Calculated properties

[PtCl2(OH)2]²⁻ dianion in the aqueous phase, square-planar geometry, singlet state
functional: ωB97M-V/SMD//B3LYP-D4 with no outer waters
intrinsic atomic orbital charge on Pt: 0.66 e
mean intrinsic atomic orbital charge per Cl ligand: -0.66 e
mean intrinsic atomic orbital charge per hydroxide ligand: -0.67 e
intrinsic atomic orbital charge on the most positive H: 0.363 e